DFT results

NaO (space group P6₃/mmc, No. 194), N incorporated on the O sublattice, 1 in 16 | BLYP+D3(BJ) (remark: doubtful: it includes the strain energy of another functional's geometry) | energy of substitution: 3.29 eV
HgZn₃S₄ (space group Pm, No. 6), Se incorporated on the S sublattice (site 3 of 4), 1 in 16 | HSE06 (remark: doubtful: it includes the strain energy of another functional's geometry) | energy of substitution: 0.09 eV
InAl₂N₂P (space group Cm, No. 8), As incorporated on the N sublattice (site 3 of 4), 1 in 12 | r2SCAN+D3(BJ) | energy of substitution: 1.68 eV
Sr2Bi2O5 (space group P21/m), Ge substituting for Bi (site 2 of 2), 1 in 8 | HSE06 | energy of substitution: -0.62 eV
Ga₅As₃Te₃ (space group Pmm2, No. 25), Ge incorporated on the Ga sublattice (next to 3 As and 1 Te), 1 in 15 | r²SCAN | energy of substitution: 1.72 eV
Ga₄Al₂P₃Sb₃ (space group P3m1, No. 156), Sn incorporated on the Ga sublattice (site 4 of 4), 1 in 12 | PBEsol (remark: doubtful) | energy of substitution: 0.79 eV
Ba₃CaGe₂O₈ (space group P3̄m1, No. 164), Cl incorporated on the O sublattice (2-fold site), 1 in 16 | HSE06 | energy of substitution: 3.62 eV
Nb₆CN₅ (space group P6̄m2, No. 187), Sn incorporated on the Nb sublattice (site 1 of 3), 1 in 24 | HSE06 (remark: doubtful: it includes the strain energy of another functional's geometry) | energy of substitution: 5.61 eV